{"formula": "bare α-Al2O3(0001)", "case": "surface Al atom (bonded to 3 O, and to O of the adsorbate; 0.3 Å above the adsorbate-free surface's top heavy atom) beside intact adsorbed HCOOH, coverage 0.73 per nm²", "xc": "r2SCAN+rVV10", "remark": "at best metastable, as a reacted form is lower", "shortest Al–O bond [Å]": 1.71, "d_max(Al–O) [Å]": 1.72, "surface–adsorbate Al–O bond length [Å]": 1.90}